DFT results

When C5Si9 (space group R3m) is calculated with DFT (PBE), the E_f is 0.45 eV/atom.
We ran PET-OMAD-S (machine-learned potential) on In6N5P (space group P3m1) and found that its bulk modulus K is 113 GPa.